{"formula": "monoclinic Na2PbNiO4", "sg": "#15", "xc": "r2SCAN+U", "calculated least direct gap [eV]": 1.36}